formula; space group; functional; result
monoclinic NpTi2O6; No. 12; DFT-r2SCAN; "calculated Eg (direct) 1.41 eV; calculated band-gap energy (incl. SOC) 1.30 eV"
Ni3Zn3Ga; R-3m; DFT-r2SCAN; formation energy per atom -0.2 eV/atom
rhombohedral Co3InSnS2; No. 166; DFT-r2SCAN; "magnitude of e²qQ/h at the In site 467 MHz; max. NQR freq. (In) 77.8 MHz; EFG tensor eigenvalue Vzz for Sn -30.1 ×10²¹ V/m²; quadrupole asymmetry parameter for tin 0.00; EFG tensor eigenvalue Vzz for S -6.15 ×10²¹ V/m²; quadrupole asymmetry parameter for sulfur 0.00"
orthorhombic Y2Fe2Ir3B4; No. 69; DFT-r2SCAN; DOS at EF 0.35 per eV per atom
tetragonal SrMg2IrGa; No. 123; DFT-r2SCAN; net spin magnetic moment including spin–orbit interaction 0.26 μB per formula unit
monoclinic Ba2Ga2Al3; No. 12; DFT-r2SCAN; "average Bader volume per Ba atom 30.4 Å3; average Bader volume per Ga atom 32.8 Å3; average Bader volume per Al atom 23.0 Å3"
triclinic Tl5UTe5; No. 2; r2SCAN+rVV10; "number of electrons in occupied 6s states per Tl atom 1.9; occupied Tl 6s band center relative to the valence band maximum -4.98 eV; number of electrons in occupied 6p states per Tl atom 1.1; number of electrons in occupied 6d states per U atom 2.6; number of electrons in occupied 5f states per U atom 2.9; occupied U 5f band center relative to the valence band maximum -0.92 eV"
trigonal Ba2CaH6; No. 164; DFT-r2SCAN; formation energy per atom -0.6 eV/atom